- tetragonal BaPdGe3(1 0 0) in I4mm, 9.1 Å slab: TM (remark: doubtful: it includes the strain energy of another functional's geometry) surface formation energy 0.91 J m-2
- tetragonal InAl5(1 1 0) in P4/mmm, 6.3 Å slab: DFT-HSE06 (remark: doubtful: it includes the strain energy of another functional's geometry) surface formation energy 0.72 J m-2
- monoclinic Cd2Zn3S5(0 1 0) in Cm, 5.8 Å slab: DFT-HSE06 surface formation energy 0.45 J m-2
- orthorhombic ZnO(0 0 1) in Pnma, 5.2 Å slab: DFT (LDA) (remark: doubtful: it includes the strain energy of another functional's geometry) surface formation energy 0.69 J m-2
- TiTa2Ru4Al in R-3m, (11-20) surface, 6.5 Å film: DFT-PBEsol surface formation energy 2.75 J m-2
- Ag8Al in I4/mmm, (001) surface, 6.1 Å film: SG4 (remark: doubtful: it includes the strain energy of another functional's geometry) surface formation energy 1.16 J m-2
- tetragonal ScVAu4(1 0 1) in P4/mmm, 12.8 Å slab: PET-OMat-S (machine-learned potential) surface formation energy 1.45 J m-2
- rhombohedral LaYSeS(11-20) in R3m, 4.0 Å slab: mBEEF (remark: doubtful: it includes the strain energy of another functional's geometry) surface formation energy 0.88 J m-2
- trigonal RuCo3(10-10) in P-3m1, 11.1 Å slab: DFT-r2SCAN surface formation energy 2.15 J m-2
- cubic La2NiGa6(1 1 1) in Fm-3m, 15.3 Å slab: DFT-PBEsol surface formation energy 1.23 J m-2
- Pd4AuSn in C2/m, (110) surface, 14.2 Å film: DFT-HSE06 (remark: doubtful: it includes the strain energy of another functional's geometry) surface formation energy 1.40 J m-2
- MnCo2Ga8 in Cmmm, (110) surface, 12.8 Å film: DFT-HSE06 (remark: doubtful: it includes the strain energy of another functional's geometry) surface formation energy 1.12 J m-2